{"compound": "pristine m-ZrO2(001)", "system": "ordered monolayer of the amine C4H11N (R-NH2 → RNH2*, R = butyl), 2.48 molecules per nm², 2 per cell", "method": "rev-vdW-DF2", "remark": "this kind of calculation missed its lab check; such changes were mostly too negative; the surface may rebuild to a lower form; includes a rearrangement of the surface", "WF shift vs. uncoated substrate (flat-band vacuum-level step) [eV]": -1.51}